crystal & space group & case & functional & remark & result \\
\hline
β-InSe & P63/mmc & Au substituting for Se, 1 in 16 & vdW-DF2 & doubtful: the moment doesn't fit the electron count, so bands are partly filled on this k-mesh & net magnetic moment of the simulation cell (spin only) 0.779 μB; largest on-site spin moment 0.066 μB \\
K$_{4}$PbF$_{6}$ & R$\bar{3}$c, no. 167 & neutral Cu interstitial defect (Cu$_{i}$), periodic cell with 44 atoms & r2SCAN & - & net magnetic moment of the simulation cell (spin only) 1 μB; largest on-site spin moment 0.298 μB \\
BaVO$_{3}$Cl & Pnma, no. 62 & F substituting for O (F$_{O}$) (2-fold site), substitution level 1/24 & PBEsol & doubtful: the cell isn't fully relaxed & net magnetic moment of the simulation cell (spin only) 0.999 μB; largest on-site spin moment 0.419 μB \\
NbOCl$_{2}$Br & C2, no. 5 & S substituting for Br (S$_{Br}$), substitution level 1/6 & r²SCAN+D3(BJ) & - & net magnetic moment of the simulation cell (spin only) 1 μB; largest on-site spin moment 0.649 μB \\
zinc-blende cadmium telluride & F$\bar{4}$3m, no. 216 & Si substituting for Te (Si$_{Te}$), 6.25% Si doping & PBEsol & doubtful & net magnetic moment of the simulation cell (spin only) 0.218 μB; largest on-site spin moment 0.025 μB \\
SrIr$_{2}$O$_{6}$ & P$\bar{3}$1m, no. 162 & Rh substituting for Ir (Rh$_{Ir}$), substitution level 1/6 & PBEsol & doubtful: two programs disagree under PBEsol & net magnetic moment of the simulation cell (spin only) 4.646 μB \\
sphalerite (zinc sulfide) & - & Co substituting for Zn (Co$_{Zn}$), 12.5% Co doping & PBEsol & - & net magnetic moment of the simulation cell (spin only) 3 μB; largest on-site spin moment 2.136 μB \\
CsMnF4 & P4/n & Cd substituting for Mn, 1 in 4 & r²SCAN+rVV10 & - & net magnetic moment of the simulation cell (spin only) 11 μB; largest on-site spin moment 3.311 μB \\
Mg2CoWO6 & R3 & Li replacing Mg (site 1 of 2), 1 in 8 & PBEsol & - & net magnetic moment of the simulation cell (spin only) 13 μB; largest on-site spin moment 2.633 μB \\
Ca$_{3}$SbBr$_{3}$ & Pm$\bar{3}$m, no. 221 & Sn substituting for Sb (Sn$_{Sb}$), substitution level 1/4 & PBEsol+SOC & doubtful: the moment doesn't fit the electron count, so bands are partly filled on this k-mesh & net magnetic moment of the simulation cell (spin only) 0.754 μB; largest on-site spin moment 0.180 μB; largest orbital moment magnitude on any atom 0.095 μB \\
NaCoF3 & Cmcm & Cl substituting for F (site 1 of 2), 1 in 18 & HSE06 & - & net magnetic moment of the simulation cell (spin only) 18 μB; largest on-site spin moment 2.738 μB \\
MgCd$_{6}$Te$_{7}$ & R3m, no. 160 & vanadium substituting for Cd (site 1 of 6), substitution level 1/18 & r2SCAN & - & net magnetic moment of the simulation cell (spin only) 3 μB; largest on-site spin moment 2.675 μB \\
In$_{2}$AlN$_{3}$ & Cm, no. 8 & neutral In monovacancy (V$_{In}$) (site 2 of 4), periodic cell with 36 atoms & PBEsol & - & net magnetic moment of the simulation cell (spin only) 2.928 μB; largest on-site spin moment 0.436 μB \\
1T-titanium disulfide & - & Fe substituting for Ti (Fe$_{Ti}$), substitution level 1/9 & MS0 & - & net magnetic moment of the simulation cell (spin only) 2.001 μB; largest on-site spin moment 1.838 μB \\
MnBi$_{2}$Te$_{4}$ & P$\bar{1}$, no. 2 & neutral Mn monovacancy (V$_{Mn}$) (site 2 of 2), periodic cell with 28 atoms & PBEsol & not the ground state & net magnetic moment of the simulation cell (spin only) 13 μB; largest on-site spin moment 4.042 μB \\
FeSi-type RuGe & - & Te substituting for Ge (Te$_{Ge}$), substitution level 1/16 & LDA & doubtful: a missing or small moment may come from starting with too little spin, or none & net magnetic moment of the simulation cell (spin only) 0.007 μB; largest on-site spin moment 0.001 μB \\